At the PBE+D3(BJ) level, ordered ScSbS1.5Te1.5 in C2/m shows an average distance from the Sc site to its 6 nearest neighbors of 2.784 angstrom.

At the PBE level, Sc2GeSiO7 in Cm shows an average distance from the Sc site to its 6 nearest neighbors of 2.146 angstrom.

According to PBE, Zn2ScAl3O8 in Cm has an average distance from the Sc site to its 6 nearest neighbors of 2.147 angstrom.

At the PBEsol level, Ge2Sc2Se2Te3 in Cm shows an average distance from the Sc site to its 6 nearest neighbors of 2.834 angstrom.

At the PBEsol level, ScLuO3 in P21/m shows an average distance from the Sc site to its 6 nearest neighbors of 2.169 angstrom.

At the PBE+D3(BJ) level, ordered Sc2Se1.5Te1.5 in P2/m shows an average distance from the Sc site to its 6 nearest neighbors of 2.813 angstrom.

According to PBE, Ge2Sc2Te5 in Cm has an average distance from the Sc site to its 6 nearest neighbors of 2.958 angstrom.

At the PBEsol level, Sc3InO6 in Pc shows an average distance from the Sc site to its 6 nearest neighbors of 2.128 angstrom.

According to r2SCAN, Ge2Sc2STe4 in Cm has an average distance from the Sc site to its 6 nearest neighbors of 2.891 angstrom.

At the LDA level, Sc6C5N in C2/m shows an average distance from the Sc site to its 6 nearest neighbors of 2.282 angstrom.

At the PBEsol level, ScLuSi2O7 in C2 shows an average distance from the Sc site to its 6 nearest neighbors of 2.116 angstrom.

According to PBE+D3(BJ), ScSb3SeTe5 in Pm has an average distance from the Sc site to its 6 nearest neighbors of 2.897 angstrom.

At the PBEsol level, Sb2ScAlO6 in C2/m shows an average distance from the Sc site to its 6 nearest neighbors of 2.032 angstrom.

At the r2SCAN level, Cu2InScO4 in P2/m shows an average distance from the Sc site to its 6 nearest neighbors of 2.135 angstrom.

At the PBE+D3(BJ) level, ScSbSe2Te in P2/m shows an average distance from the Sc site to its 6 nearest neighbors of 2.831 angstrom.

At the PBE level, ScNbO4 in P21/c shows an average distance from the Sc site to its 6 nearest neighbors of 2.181 angstrom.